DFT-LDA predicts that Ti5In (space group P-62m) (-0.5% biaxial strain in the (0001) plane) has a N(E) within ~0.2 eV of EF of 0.997 states/eV per atom.

r2SCAN+D3(BJ) predicts that SbS2 (space group C2/m) has an average nearest-neighbor distance for sulfur atoms of 2.267 Å.

PET-OMat-S (machine-learned potential) gives Ba2Pt2Zn (space group Immm) (remark: without LO-TO splitting) a highest Γ-point phonon frequency of 153 1/cm.

DFT (PBEsol) gives Sc3As2S (space group Immm) a volume per atom of 18.9 A^3/atom.

HSE06 hybrid DFT gives Sc6Al2NO (space group Fm-3m) a min. optical phonon freq. at Γ (imag. as negative) of 124.5 1/cm.

HSE06 hybrid DFT predicts that BSiPN4 (space group R3) has a calculated bandgap energy of 5.66 eV.

HSE06 hybrid DFT gives Sn2CuIn (space group P4/mmm) (on the lattice of Ag2CuIn) (remark: without LO-TO splitting) a highest Γ-point phonon frequency of 223 1/cm.

vdW-DF2 predicts that Ca2SrI6 (space group P-62m) has a min. optical phonon freq. at Γ (imag. as negative) of -86.67 1/cm.

r2SCAN meta-GGA predicts that Pb4GeSn3 (space group P-43m) has a volume per atom of 37.0 A^3/atom.

DFT (PBEsol) gives TiZr2N3 (space group P63/mmc) an intrinsic resistivity at 300 K of 28.5 μΩ·cm.

DFT-LDA predicts that Au3AlRh2S6 (space group C2/m) (remark: doubtful: it includes the strain energy of another functional's geometry) has a mixing energy relative to AuRhS2 and AuAlS2 in the R-3m structure of -32.27 meV atom⁻¹.

DFT-LDA gives KNaAu2Te2 (space group Amm2) a direction-averaged optical dielectric constant of 6.133 and a directionally averaged long-wavelength refractive index of 2.477.